HISS predicts that monoclinic BaSr₃Sn₂Te₆ [Cm, no. 8] (remark: doubtful: it includes the strain energy of another functional's geometry) has a ΔE_mix vs. P3̄m1 Ba₂SnTe₃ and P3̄m1 Sr₂SnTe₃ of 2.645 meV per atom.